Simulation summary

indium arsenide [F-43m, #216], tensile loading in the [110] direction, uniaxial stress state by r2SCAN => energy relative to the unstrained structure at 1% tensile strain 0.7 meV per atom, energy relative to the unstrained structure at 2.5% tensile strain 4.1 meV per atom, energy relative to the unstrained structure at 5% tensile strain 15.8 meV per atom, energy relative to the unstrained structure at 7.5% tensile strain 33.8 meV per atom, energy relative to the unstrained structure at 10% tensile strain 57.1 meV per atom, energy relative to the unstrained structure at 12.5% tensile strain 84.7 meV per atom
Si3N4 [P63/m], β-Si3N4-type structure, in shear on (10-10) along [-12-10], other stresses relaxed by r2SCAN => strain energy at 1.4% shear strain 0.8 meV per atom, strain energy at 3.5% shear strain 4.8 meV per atom, strain energy at 7% shear strain 18.9 meV per atom, strain energy at 10.5% shear strain 42.3 meV per atom, strain energy at 14% shear strain 74.5 meV per atom, strain energy at 17.5% shear strain 115.7 meV per atom
GaN [P63mc], ordered alloy with In on 1 of 2 Ga sites, wurtzite structure, neutral GaInN2 cell of symmetry P3m1, In fills whole (0001) planes, in tension along [0001], other stresses relaxed by r2SCAN => energy relative to the unstrained structure at 1% tensile strain 1.1 meV per atom, energy relative to the unstrained structure at 2.5% tensile strain 7.0 meV per atom, energy relative to the unstrained structure at 5% tensile strain 28.1 meV per atom, energy relative to the unstrained structure at 7.5% tensile strain 62.3 meV per atom, energy relative to the unstrained structure at 10% tensile strain 108.0 meV per atom, energy relative to the unstrained structure at 12.5% tensile strain 162.5 meV per atom
rhodium [Fm-3m, #225], under (111)[1-10] shear, all other stress components relaxed by r2SCAN => strain energy at 17.5% shear strain 145.0 meV per atom
tantalum nitride [P-6m2, #187], WC-type structure, in hydrostatic tension by r2SCAN => stored elastic energy at 0.8% mean normal strain 6.7 meV per atom, stored elastic energy at 2% mean normal strain 40.7 meV per atom, stored elastic energy at 4% mean normal strain 152.9 meV per atom, stored elastic energy at 6% mean normal strain 323.1 meV per atom, stored elastic energy at 8% mean normal strain 539.8 meV per atom, stored elastic energy at 10% mean normal strain 793.1 meV per atom
gallium arsenide [F-43m, #216], tensile loading in the [110] direction, uniaxial stress state by r2SCAN => energy relative to the unstrained structure at 30% tensile strain 390.6 meV per atom, energy relative to the unstrained structure at 32.5% tensile strain 429.2 meV per atom
aluminum nitride [P63mc, #186], hexagonal wurtzite, one-dimensional strain perpendicular to (0001), lateral cell dimensions kept constant by r2SCAN => energy relative to the unstrained structure at 1.2% tensile strain 1.8 meV per atom, energy relative to the unstrained structure at 3% tensile strain 11.2 meV per atom, energy relative to the unstrained structure at 6% tensile strain 44.1 meV per atom, energy relative to the unstrained structure at 9% tensile strain 96.7 meV per atom, energy relative to the unstrained structure at 12% tensile strain 165.0 meV per atom, energy relative to the unstrained structure at 15% tensile strain 242.9 meV per atom
silicon carbide [P63mc, #186], polytype 4H, balanced biaxial tensile strain parallel to (11-20), thickness free to relax by r2SCAN => elastic strain energy per atom under a biaxial strain of 0.8% 2.3 meV per atom, elastic strain energy per atom under a biaxial strain of 2% 14.4 meV per atom, elastic strain energy per atom under a biaxial strain of 4% 55.8 meV per atom, elastic strain energy per atom under a biaxial strain of 6% 121.2 meV per atom, elastic strain energy per atom under a biaxial strain of 8% 207.3 meV per atom, elastic strain energy per atom under a biaxial strain of 10% 310.7 meV per atom
germanium [Fd-3m, #227], ordered alloy formed by replacing 1 out of every 8 Ge atoms with Si, electrically neutral P-43m cell of Ge7Si, shear loading along [11-2] on (111), fully relaxed apart from the imposed shear by r2SCAN => strain energy at 35% shear strain 248.8 meV per atom
hafnium oxide [P21/c, #14], tensile loading ∥ [100], lateral and shear stresses relaxed, baddeleyite structure, a < b < c, monoclinic angle β = 100° by r2SCAN => energy relative to the unstrained structure at 1% tensile strain 0.9 meV per atom, energy relative to the unstrained structure at 2.5% tensile strain 5.5 meV per atom, energy relative to the unstrained structure at 5% tensile strain 22.5 meV per atom, energy relative to the unstrained structure at 7.5% tensile strain 50.7 meV per atom, energy relative to the unstrained structure at 8.8% tensile strain 68.7 meV per atom, energy relative to the unstrained structure at 10% tensile strain 89.1 meV per atom
Ta [Im-3m], in tension along [221], other stresses relaxed by r2SCAN (remark: past the first instability in r2SCAN) => energy relative to the unstrained structure at 22.5% tensile strain 324.1 meV per atom, energy relative to the unstrained structure at 25% tensile strain 385.0 meV per atom, energy relative to the unstrained structure at 27.5% tensile strain 448.3 meV per atom, energy relative to the unstrained structure at 30% tensile strain 512.5 meV per atom, energy relative to the unstrained structure at 32.5% tensile strain 575.7 meV per atom, energy relative to the unstrained structure at 35% tensile strain 635.8 meV per atom
silicon [Fd-3m, #227], tensile loading in the [221] direction, uniaxial stress state by r2SCAN => energy relative to the unstrained structure at 1% tensile strain 1.2 meV per atom, energy relative to the unstrained structure at 2.5% tensile strain 7.0 meV per atom, energy relative to the unstrained structure at 5% tensile strain 27.2 meV per atom, energy relative to the unstrained structure at 7.5% tensile strain 58.9 meV per atom, energy relative to the unstrained structure at 10% tensile strain 100.5 meV per atom, energy relative to the unstrained structure at 12.5% tensile strain 150.2 meV per atom
aluminum [Fm-3m, #225], tensile loading in the [100] direction, uniaxial stress state by r2SCAN (remark: past the first instability in r2SCAN) => energy relative to the unstrained structure at 20% tensile strain 146.2 meV per atom, energy relative to the unstrained structure at 22.5% tensile strain 177.5 meV per atom, energy relative to the unstrained structure at 25% tensile strain 210.5 meV per atom, energy relative to the unstrained structure at 27.5% tensile strain 244.7 meV per atom, energy relative to the unstrained structure at 30% tensile strain 279.4 meV per atom, energy relative to the unstrained structure at 32.5% tensile strain 314.2 meV per atom
nickel monoaluminide [Pm-3m, #221], tensile loading in the [211] direction, uniaxial stress state by r2SCAN => energy relative to the unstrained structure at 21.9% tensile strain 177.2 meV per atom, energy relative to the unstrained structure at 22.5% tensile strain 183.1 meV per atom, energy relative to the unstrained structure at 23.8% tensile strain 196.1 meV per atom, energy relative to the unstrained structure at 25% tensile strain 208.4 meV per atom
titanium disilicide [Fddd, #70], C54 crystal, b axis shortest and c longest, stretched parallel to [010], all but the axial stress relaxed by r2SCAN => energy relative to the unstrained structure at 1% tensile strain 1.4 meV per atom, energy relative to the unstrained structure at 2.5% tensile strain 8.4 meV per atom, energy relative to the unstrained structure at 5% tensile strain 31.3 meV per atom, energy relative to the unstrained structure at 7.5% tensile strain 66.0 meV per atom, energy relative to the unstrained structure at 10% tensile strain 110.1 meV per atom, energy relative to the unstrained structure at 12.5% tensile strain 161.4 meV per atom
molybdenum disilicide [I4/mmm, #139], C11b crystal, equal tensile stress in all directions by r2SCAN => stored elastic energy at 0.8% mean normal strain 5.0 meV per atom, stored elastic energy at 2% mean normal strain 30.4 meV per atom, stored elastic energy at 4% mean normal strain 113.6 meV per atom, stored elastic energy at 6% mean normal strain 238.8 meV per atom, stored elastic energy at 8% mean normal strain 396.6 meV per atom, stored elastic energy at 10% mean normal strain 579.0 meV per atom